{"compound": "gallium zinc oxide (amorphous, 5 Ga per 1 Zn)", "system": "Ga atom (bonded to 5 O; to 4 O without the defect; 2.52 Å from the defect) at interstitial H (charge -1; as a hydroxyl; nearest metals Ga at 2.5 Å, Ga at 2.5 Å, Ga at 2.5 Å, Zn at 2.6 Å and Ga at 3.2 Å)", "method": "LAK on r2SCAN geometries", "remark": "such values missed their lab check; a learned potential made the glass; metals trap two of the electrons", "C_Q (e²qQ/h) of ⁷¹Ga [MHz]": 19.0}
{"compound": "indium gallium oxide (amorphous, 1 In per 2 Ga)", "system": "Ga atom (bonded to 5 O at 1.84 to 2.15 Å), no defects, quench #6", "method": "HSE06 on r2SCAN geometries", "remark": "such values missed their lab check; a learned potential made the glass", "C_Q (e²qQ/h) of ⁷¹Ga [MHz]": -31.9}
{"compound": "Ga2O3 (amorphous)", "system": "Ga atom (bonded to 5 O; 3.48 Å from the defect) at an O vacancy (charge +2; the missing O was bonded to 3 Ga; nearest metals Ga at 1.9 Å, Ga at 2.1 Å, Ga at 2.4 Å, Ga at 3.5 Å and Ga at 3.5 Å)", "method": "LAK on r2SCAN geometries", "remark": "such values missed their lab check; a learned potential made the glass", "C_Q (e²qQ/h) of ⁷¹Ga [MHz]": 15.8}
{"compound": "indium gallium oxide (amorphous, 1 In per 5 Ga)", "system": "Ga atom (bonded to 4 O; to 5 O without the defect; 2.93 Å from the defect) at interstitial H (charge +1; as a hydroxyl; nearest metals Ga at 2.4 Å, Ga at 2.6 Å, Ga at 2.9 Å, Ga at 2.9 Å and In at 3.1 Å)", "method": "r2SCAN", "remark": "such values missed their lab check; a learned potential made the glass; includes a lasting rearrangement of the glass", "C_Q (e²qQ/h) of ⁷¹Ga [MHz]": 22.9, "electric field gradient asymmetry parameter": 0.88}
{"compound": "gallium zinc oxide (amorphous, 2 Ga per 1 Zn)", "system": "Ga atom (bonded to 3 O and 1 H; to 4 O without the defect; 1.60 Å from the defect) at an O vacancy holding one H (charge +1; as H on metal; the missing O was bonded to 3 Ga; nearest metals Ga at 1.6 Å, Ga at 2.2 Å, Ga at 2.7 Å, Zn at 3.2 Å and Ga at 3.5 Å)", "method": "HSE06 on r2SCAN geometries", "remark": "such values missed their lab check; a learned potential made the glass", "C_Q (e²qQ/h) of ⁷¹Ga [MHz]": 21.8}
{"compound": "amorphous 1:4:1 indium-gallium-zinc oxide", "system": "Ga atom (bonded to 5 O; to 4 O without the defect; 2.94 Å from the defect) at an O vacancy (charge +2; the missing O was bonded to 3 Ga; nearest metals Ga at 2.4 Å, Ga at 2.8 Å, Ga at 2.9 Å, Ga at 3.2 Å and Ga at 3.3 Å)", "method": "LAK on r2SCAN geometries", "remark": "such values missed their lab check; a learned potential made the glass; includes a lasting rearrangement of the glass", "C_Q (e²qQ/h) of ⁷¹Ga [MHz]": -32.3}
{"compound": "amorphous 2:3:1 indium-gallium-zinc oxide", "system": "Ga atom (bonded to 5 O; 3.47 Å from the defect) at interstitial H (charge +1; as a hydroxyl; nearest metals Ga at 2.6 Å, Ga at 2.6 Å, In at 2.7 Å, Zn at 2.8 Å and Ga at 2.8 Å)", "method": "LAK on r2SCAN geometries", "remark": "such values missed their lab check; a learned potential made the glass; includes a lasting rearrangement of the glass", "C_Q (e²qQ/h) of ⁷¹Ga [MHz]": -14.9}